Crystal  Symmetry  System  Method  Ead (intact H₂, r2SCAN) [eV]
K2CaSnO4  I-4  (100) surface  r2SCAN  -0.14
lanthanum cobalt germanide (LaCoGe₃)  I4mm  (100) surface  r2SCAN  -0.66
beryllium zirconium tantalum bromide (BeZr₄Ta₂Br₁₂)  P1̄  (100) surface  r2SCAN  -0.20
(100)-oriented lanthanum(III) oxide surface  Pbcn  -  r2SCAN  -0.14
PbY2O2  I4/mmm  (105) surface  r2SCAN  -0.12
lithium ruthenium aluminum silicide (LiRuAlSi)  F4̄3m  (110) surface  r2SCAN  -0.13
(011̄1)-oriented NbBi₄Y₇Ca₄S₈ surface  P3m1  -  r2SCAN  -0.36
W-Ni-Sn compound WNi₆Sn  P3̄m1  (0001) surface  r2SCAN  -0.13
vanadium molybdenum oxide (VMo₃O₈)  P1  (011̄) surface  r2SCAN  -0.43
yttrium nickel oxide (YNi₇O₁₂)  Im3̄  (110) surface  r2SCAN  -0.19
(100)-oriented pyrite-type cobalt phosphosulphide surface  -  -  r2SCAN  -0.31
(010)-oriented lutetium monogermanide surface  Cmcm  -  r2SCAN  -0.20
V-Co-Sn compound VCoSn₄  P4/nbm  (001) surface  r2SCAN  -0.78
tantalum molybdenum oxide (TaMoO₄)  P1̄  (100) surface  r2SCAN  -0.42
(010)-oriented ordered Pd₂In₀.₅Al₀.₅ surface  Pmc2₁  -  r2SCAN  -0.18
(101)-oriented ordered RhCd₀.₁₂₅Zn₀.₈₇₅Sb surface  Immm  -  r2SCAN  -0.52